Simulation summary

LAK + Landauer transport run on asymmetric 10.9° tilt grain boundary about [0001], (1 -2 1 0)/(1 -3 2 0) in hcp Ru (remark: the same calculation in r2SCAN missed its lab check; a lower structure may exist; a form of nearly equal energy has another resistance) finished: specific resistance = 0.352 fΩ m², mean electron reflection probability for incidence from the (1 -2 1 0) grain = 33.3 %, mean electron reflection probability for incidence from the (1 -3 2 0) grain = 34.8 %, Landauer G/A = 0.9674 ×10¹⁵ S/m²
LAK + Landauer transport run on the CsCl-type RuAl(110) / 3.2 Cl atoms per nm² / CsCl-type RuAl(110) junction, listed from the bottom up, close-packed rows parallel (remark: the same calculation in r2SCAN missed its lab check on sharp joins of pure metals; an idealized interface) finished: specific resistance = 0.895 fΩ m², ⟨R⟩, average electron reflection probability = 54.8 %, Landauer G/A = 0.6123 ×10¹⁵ S/m²
PBEsol + Landauer transport run on Σ65 (810)[001] symmetric tilt grain boundary in fcc Ir (remark: the same calculation in r2SCAN missed its lab check) finished: specific resistance = 0.409 fΩ m², ⟨R⟩, average electron reflection probability = 45.6 %, Landauer G/A = 1.114 ×10¹⁵ S/m²
LAK + Landauer transport run on Σ21 (111) twist grain boundary in fcc Cu (remark: the same calculation in r2SCAN missed its lab check) finished: specific resistance = 0.102 fΩ m², ⟨R⟩, average electron reflection probability = 10.2 %, Landauer G/A = 1.001 ×10¹⁵ S/m²